Task: estimate the r2SCAN+rVV10 result for Ba2YAlTe5 (Cmc21).
Answer: elastic shear modulus 17 GPa and Young's modulus 44 GPa

Q: What does r2SCAN give for InCrO3 (Pnma)?
A: The mass per unit volume is 6.81 g/cm³, the energy relative to the most stable decomposition products is 44 meV/atom and the cohesive energy E_c is 4.98 eV/atom.